DFT results

Calculations on Pb2SnSTeSe (space group Cm) with SevenNet-l3i5 (machine-learned potential) yield a mixing energy relative to Pb2SnSTe2 and Pb2SnSSe2 in the P3m1 structure of 8.241 meV per atom.